Simulation summary

1. a-SiO2 (4.1 OH/nm²), Mo(CO)6 adsorbed on a full inhibitor layer of butyl(dimethylamino)dimethylsilane (bound by SiMe2(nBu)(NMe2) + H* → SiC6H15* + C2H7N; 2.1 per nm²), at a gas pressure of 10 Pa, in a 1.45 nm² simulation cell: transition-state theory on HSE06-D3(BJ)//r2SCAN+rVV10 (remark: not checked against measurements; one patch of a glass that a learned potential made; the slab has a lower form; with estimated vibrations) log10 of the equilibrium fractional coverage by the intact molecule, ignoring reactions (250 °C) -8.4